| crystal | space group | case | theory | result |
|---|---|---|---|---|
| NbMoSnC | No. 164 | - | DFT (PBEsol) | lowest ω_opt(Γ) (< 0 if imaginary) 64.09 cm-1 |
| TiPdPb | F-43m | - | DFT (PBEsol) | lowest ω_opt(Γ) (< 0 if imaginary) 165.2 cm-1; Δn (n_e − n_o) 0.000 |
| Au2GaPb2 | No. 36 | - | DFT (r2SCAN) | lowest ω_opt(Γ) (< 0 if imaginary) 16.17 cm-1 |
| B2NAs | - | two-dimensional (2D) nanosheet | SevenNet-0 (machine-learned potential) | lowest ω_opt(Γ) (< 0 if imaginary) -399.6 cm-1 |
| CSe2 (carbon diselenide) | No. 205 | under 6 GPa | r2SCAN+rVV10 | lowest ω_opt(Γ) (< 0 if imaginary) 45.30 cm-1 |
| HgInGa4Se8 | No. 111 | - | PET-OMAD-S (machine-learned potential) | lowest ω_opt(Γ) (< 0 if imaginary) 39.80 cm-1 |
| W2Co3Cu | R-3m | - | HSE12 | lowest ω_opt(Γ) (< 0 if imaginary) 109.2 cm-1 |
| Sc3Au2Ag | No. 123 | - | DFT (PBEsol) | lowest ω_opt(Γ) (< 0 if imaginary) 54.41 cm-1 |